First-principles data

- BrPoRh, 2D form: HSE06 hybrid DFT electron affinity (EA) 3.77 eV
- Hf2TiGa2 (space group P4/mbm): DFT (PBEsol) average DOS within approximately ±0.4 eV of the Fermi level 1.002 states/eV per atom, spin polarisation near the Fermi level -1.21 %, maximum local spin moment 0.490 μ_B